Calculated properties

trigonal Ni₂RuAl₃ (space group P3̄m1) | PBE | density of states within about 0.4 eV of the Fermi level 0.514 states/eV per atom | highest zone-centre vibration of the computed cell 352.6 cm⁻¹ | Drude plasma energy (mean over directions) 4.991 eV | Drude plasma energy (in the basal plane) 4.977 eV | Drude plasma energy (along c) 5.020 eV | resistivity times mean free path, ρλ (mean over directions) 10.80 10⁻¹⁶ Ω m²
LaPd2Al2 (space group P4/nmm), (100) surface, 8.8 Å film | revPBE (remark: doubtful: it includes the strain energy of another functional's geometry) | surface energy 1.08 J/m2